{"compound": "KBiIn2I5Cl", "space_group": "P1", "method": "HSE", "calculated band gap [eV]": 2.80}
{"compound": "PdZrSr2O6", "space_group": "Fm-3m", "method": "LC-ωPBE", "volume [Å³ per atom]": 12.7}
{"compound": "PbCs2F6", "space_group": "P-3m1", "system": "4.5 GPa", "method": "PBE0", "calculated band gap [eV]": 6.74}
{"compound": "WY6O12", "space_group": "R-3", "system": "-2.4% [0001] uniaxial strain", "method": "r²SCAN", "lowest optical phonon at the zone centre (negative if imaginary) [cm⁻¹]": 112.4}
{"compound": "Tl2SCl6", "space_group": "Fm-3m", "method": "DD-r²SCANH", "calculated band gap [eV]": 3.23}
{"compound": "Al2Cs2As2S", "space_group": "C2/m", "system": "8 GPa", "method": "r²SCAN", "lowest optical phonon at the zone centre (negative if imaginary) [cm⁻¹]": 67.21}
{"compound": "Nb2Mo4IrAl", "space_group": "Pm", "method": "r²SCAN", "remark": "doubtful", "resistivity at 300 K [μΩ cm]": 202.5}
{"compound": "TaLaBa2Se6", "space_group": "R-3", "method": "GGA-PBEsol", "elastic constant C44 [GPa]": 6.23}